First-principles data

| formula | space group | system | functional | remark | result |
|---|---|---|---|---|---|
| beta-SiC | - | vacancy–oxygen complex (V_Si–O_C), 3C polytype, charge -1, spin 1/2, about Cs symmetry, nucleus: Si with 4 C at 1.83 to 1.91 Å, 1.83 Å from the atom with the most spin, mean of 2 alike | PBEsol on HSE06 geometries | not a gapped ground state in this method | net spin on the atom (in its Voronoi cell) 0.012 electrons |
| diamond cubic Si | Fd-3m | Al on Si's site next to a vacancy of Si, charge -2, spin 1/2, about C2h symmetry, nucleus: Si with 4 Si at 2.35 to 2.36 Å, 3.97 Å from the atom with the most spin, mean of 4 alike | hybrid DFT (HSE06) | - | net spin on the atom (in its Voronoi cell) 0.014 electrons; net s spin on the atom (in its PAW sphere) 0.001 electrons; net p spin on the atom (in its PAW sphere) 0.006 electrons |